Simulation summary

Q: What does DFT-LDA give for tetragonal Ag2Hf2O5 in P4/mmm (remark: doubtful)?
A: The density of states within about 0.2 eV of the Fermi level is 0.098 states/eV per atom.